DFT results

HfTaN3 (space group R-3)
functional: HSE06+D3
calculated direct band gap: 2.91 eV
crystal density: 11.37 g cm⁻³
energy above the convex hull of competing phases: 51 meV per atom

MgCN2 (space group R-3m)
functional: r2SCAN+rVV10
mean atomic volume: 10.7 Å³/atom